| formula | space group | theory | formation enthalpy [eV/atom] |
|---|---|---|---|
| FeNi2Au | I4/mmm | r2SCAN meta-GGA | 0.00 |
| BaCuGe2 | Cmcm | r2SCAN meta-GGA | -0.42 |
| SnCdSr2Cl8 | P2/m | r²SCAN+rVV10 | -2.06 |
| C6H2N6O2 | P21/c | r²SCAN+rVV10 | -0.01 |